Simulation summary

We ran r2SCAN ΔSCF on HSE06 geometries on the mean line of the regular In atoms inside the InAs in a stack of HfO$_{2}$ film on the In-terminated InAs(001) substrate (remark: one small model of the interface) and found that its difference of the In 3d binding energy from that of gaseous InCl3 (the solid's counted from the valence band maximum of InAs, and the gas's from the vacuum level) is -9.28 eV.

We ran HSE06 ΔSCF on the mean line of the regular In atoms inside the amorphous In3GaZn2O8 in a stack of a-Al$_{2}$O$_{3}$ on a-In$_{3}$GaZn$_{2}$O$_{8}$ (remark: one small model of the interface) and found that its difference of the In 3d binding energy from that of gaseous InCl3 (the solid's counted from the valence band maximum of amorphous In3GaZn2O8, and the gas's from the vacuum level) is -11.09 eV.

When the mean line of the regular In atoms inside the amorphous InGaZn4O7 in a stack of amorphous HfO2 on amorphous InGaZn4O7 is calculated with HSE06 ΔSCF (remark: one small model of the interface), the difference of the In 3d binding energy from that of gaseous InCl3 (the solid's counted from the valence band maximum of amorphous InGaZn4O7, and the gas's from the vacuum level) is -11.06 eV.